SrZn2O3 [Immm] was studied in r2SCAN shifted to the HSE06 gap, where its onset of direct absorption at 1 per μm equals 3.71 eV, its calculated onset above band gap equals 0.73 eV, its onset of direct absorption at 10 per μm equals 4.68 eV, its direct absorption at 589 nm equals 0.00 per μm and its efficiency of an ideal solar cell 0.5 μm thick by direct absorption equals 0.4 %.
V2Co3Ru [Cmmm] was studied in r2SCAN, where its shear modulus equals 113 GPa, its Young's modulus equals 286 GPa, its Poisson ratio equals 0.27, its density equals 8.85 g/cm³, its hydrostatic bulk modulus equals 207 GPa and its universal anisotropy index equals 0.91.